Calculated properties

r²SCAN run on reduced-density amorphous InGaZnO4 (ρ = 5.53 g cm⁻³), O atom (bonded to 1 In, 1 Ga and 1 Zn; 2.90 Å from the defect) at an O vacancy holding one H (charge +1; as H on metal; the missing O was bonded to 2 In, 1 Ga and 1 Zn; nearest metals Ga at 1.7 Å, Zn at 2.0 Å, In at 2.6 Å, In at 2.9 Å and Ga at 3.2 Å) (remark: not checked against measurements; a learned potential made the glass; without the cell's charged background, about 0.2 eV higher per unit of positive charge; with the core hole its sign may differ) finished: initial-state O 1s binding-energy shift (relative to its element's mean in the defect-free film) = 0.10 eV, initial-state O 1s binding-energy shift (relative to the same atom without the defect) = 0.35 eV
r2SCAN+rVV10 run on t-HfO2 (112) slab in vacuum (P42/nmc, 8 cation layers), 3.6 × 3.6 × 5.2 Å cell setting, -3% equibiaxial strain, adsorbate-free (remark: not checked against measurements) finished: energy of the equally strained crystal that it was cut from relative to the bulk monoclinic (P21/c) phase without strain = 193.5 meV per cation
HSE06//r2SCAN+rVV10 run on HF/α-MoO3(010) adsorption system (3.1 molecules nm⁻², initially clean surface), periodic surface cell, 1.29 nm² in area (remark: the slab may be too thin) finished: shift of the vacuum level from the unmodified surface (against the potential deep in the slab) = 0.05 eV
r2SCAN + transition-state theory with r2SCAN vibrations run on adatom of hafnium on the CrB-type HfAl(001) surface terminated by both Al and Hf atoms, unreconstructed (remark: this method missed its lab check on pure metals' adatoms; its lowest form is Hf on Al's site plus Al adatom; uses lower magnetic states in which it wasn't relaxed; this ideal face wouldn't be stable in equilibrium) finished: log10 of the defect's own diffusion coefficient in cm²/s at 300 °C (along [100]) = -15.6
a collision-limit estimate on ωB97M(2)//PBE0-D3(BJ) run on the gas-phase reaction Li(OAc) → Li + OAc (remark: not checked against measurements) finished: log10 of an upper bound on the high-pressure rate constant in s⁻¹ (200 °C) = -38.5, log10 of an upper bound on the high-pressure rate constant in s⁻¹ (300 °C) = -28.9, log10 of an upper bound on the high-pressure rate constant in s⁻¹ (400 °C) = -22.2
r²SCAN run on monoclinic (P21/c) Hf0.5Zr0.5O2 with Nb on 12.5% of the cation sites and N on 6.25% of the anion sites, stress-free, one quasi-random Hf14Zr14Nb4O60N4 cell (remark: not checked against measurements) finished: energy relative to the polar Pca21 phase = -66.4 meV per formula unit
HSE06 on r2SCAN geometries run on amorphous phase of In-Ga-Zn-O with 1:2:1 cation stoichiometry, O atom (bonded to 2 Ga and 1 Zn; 2.89 Å from the defect) at an O vacancy holding two H (charge +2; as one H on metal and a hydroxyl; the missing O was bonded to 1 Ga and 3 Zn; nearest metals Zn at 1.8 Å, Zn at 1.9 Å, Zn at 2.1 Å, Ga at 2.4 Å and In at 3.4 Å) (remark: such values missed their lab check; a learned potential made the glass) finished: quadrupole coupling C_Q of ¹⁷O = 5.65 MHz
optB86b-vdW run on AbC BaC structure of the antiparallel (AP) bilayer with SnS2 above HfS2, sites labeled bottom to top, uppercase for anions and lowercase for cations, strained to the same lattice parameter (remark: not checked against measurements) finished: valence band maximum relative to the vacuum above = -6.587 eV, conduction band minimum relative to the vacuum above = -5.452 eV